{"compound": "MoSi2-type Au2Al", "space_group": "I4/mmm", "system": "(101) surface, 6.2 Å film", "method": "MS0", "work function [eV]": 4.68}
{"compound": "tetragonal Co4ZnGa3", "space_group": "P4/mmm", "system": "(110)-oriented surface, 10.0 Å film", "method": "HISS", "work function [eV]": 4.69}
{"compound": "Ti3MoIr2", "space_group": "Cmmm", "system": "(100) surface, 10.9 Å film", "method": "DFT (r2SCAN)", "work function [eV]": 4.70}
{"compound": "TaGeTe4", "space_group": "Cmc21", "system": "sheet, 2 layers", "method": "r2SCAN+D3(BJ)", "work function [eV]": 4.57}
{"compound": "RuPt", "space_group": "P4/mmm", "system": "(110) surface, 5.7 Å film", "method": "r2SCAN+rVV10", "work function [eV]": 5.24}
{"compound": "SrCa2Zn2", "system": "(100) film, about 9 Å thick (on the ordered crystal's own axes), with Mg for the outermost Ca", "method": "DFT (r2SCAN)", "work function [eV]": 2.99}
{"compound": "BaPdSn3", "space_group": "I4mm", "system": "(100) surface, 9.8 Å film", "method": "DFT (r2SCAN)", "work function [eV]": 3.76}
{"compound": "hexagonal IrZnIn2", "space_group": "P6_3/mmc", "system": "(11-20)-oriented surface, 11.1 Å film", "method": "BEEF-vdW", "work function [eV]": 4.57}
{"compound": "Y2CuTe", "space_group": "Cmcm", "system": "(100) surface, 8.1 Å film", "method": "DFT (PBEsol)", "work function [eV]": 3.35}
{"compound": "hexagonal Y3PtAl3Ge2", "space_group": "P-62m", "system": "(10-10)-oriented surface, 18.0 Å film", "method": "DFT (LDA)", "work function [eV]": 2.74}
{"compound": "Ca2PtAu", "space_group": "P4/mmm", "system": "(110) surface, 12.4 Å film", "method": "DFT (PBEsol)", "work function [eV]": 2.97}
{"compound": "AuBi", "system": "(110)-cut slab, about 10 Å thick", "method": "hybrid DFT (HSE06)", "work function [eV]": 4.51}
{"compound": "orthorhombic iron monoboride", "space_group": "Pnma", "system": "(001)-oriented surface, 4.0 Å film", "method": "WC", "work function [eV]": 4.87, "experimental value": "FeB (Pnma): work function 3.6 eV"}
{"compound": "orthorhombic Zr2Zn3", "space_group": "Fdd2", "system": "(100)-oriented surface, 4.6 Å film", "method": "DFT (r2SCAN)", "work function [eV]": 4.22}
{"compound": "hexagonal Y3CBi", "space_group": "P6_3/mmc", "system": "(10-10)-oriented surface, 17.5 Å film", "method": "DFT (r2SCAN)", "work function [eV]": 3.46}
{"compound": "tetragonal HfTa2Al2", "space_group": "P4/mbm", "system": "(101)-oriented surface, 10.8 Å film", "method": "DFT (r2SCAN)", "work function [eV]": 3.89}
{"compound": "ScHfIrCo", "space_group": "F-43m", "system": "(110) surface, 9.0 Å film", "method": "BEEF-vdW", "work function [eV]": 4.27}
{"compound": "orthorhombic Nb4Pt", "space_group": "Fmmm", "system": "(100)-oriented surface, 3.4 Å film", "method": "DFT (r2SCAN)", "work function [eV]": 3.71}
{"compound": "Ru2CuAl3", "space_group": "Cmmm", "system": "(010) surface, 12.5 Å film", "method": "DFT (r2SCAN)", "work function [eV]": 4.81}
{"compound": "monoclinic Fe5Pt4Pd", "space_group": "P2/m", "system": "(110)-oriented surface, 9.2 Å film", "method": "DFT (PBEsol)", "work function [eV]": 4.81}
{"compound": "tetragonal Mg2TaPt3", "space_group": "P4/mmm", "system": "(101)-oriented surface, 11.1 Å film", "method": "DFT (LDA)", "work function [eV]": 4.51}
{"compound": "cubic TiTcCoSn", "space_group": "F-43m", "system": "(110)-oriented surface, 6.5 Å film", "method": "DFT (r2SCAN)", "work function [eV]": 4.38}
{"compound": "tetragonal Zr5VRu4", "space_group": "P4/mmm", "system": "(110)-oriented surface, 4.6 Å film", "method": "HISS", "remark": "not the ground state; doubtful", "work function [eV]": 3.80}
{"compound": "hexagonal Ta3Te4", "space_group": "P6_3/m", "system": "(0001)-oriented surface, 7.1 Å film", "method": "hybrid DFT (HSE06)", "work function [eV]": 4.79}
{"compound": "Sc2Zn", "space_group": "I4/mmm", "system": "(100) surface, 9.8 Å film", "method": "DFT (PBEsol)", "work function [eV]": 3.34}
{"compound": "Au2InSn", "system": "(11-20)-cut slab, about 8 Å thick (on the ordered crystal's own axes), with Ag for the outermost In", "method": "hybrid DFT (HSE06)", "work function [eV]": 4.46}
{"compound": "tetragonal ordered ScSe0.8S0.2", "space_group": "I4/m", "system": "(100)-oriented surface, 8.5 Å film", "method": "DFT (r2SCAN)", "work function [eV]": 2.85}
{"compound": "Nb4Sn3", "space_group": "I4/mmm", "system": "(101) surface, 10.6 Å film", "method": "DFT (PBEsol)", "work function [eV]": 3.76}
{"compound": "L12 Fe3Ga", "system": "(311)-oriented surface, 4.3 Å film", "method": "DFT (PBEsol)", "work function [eV]": 4.60}
{"compound": "orthorhombic Pd3Se2", "space_group": "Cmcm", "system": "(100)-oriented surface, 7.1 Å film", "method": "SOGGA", "work function [eV]": 4.88}
{"compound": "rhombohedral Pd3AuBi6Sb2", "space_group": "R-3", "system": "(0001)-oriented surface, 4.0 Å film", "method": "hybrid DFT (HSE06)", "remark": "doubtful: the cells may differ in a second way, such as a distortion that only some of them made, so their differences needn't come from the stated change", "work function [eV]": 3.90}
{"compound": "tetragonal TlCuF3", "space_group": "I4/mcm", "system": "(100)-oriented surface, 11.9 Å film", "method": "DFT (PBEsol)", "work function [eV]": 6.30}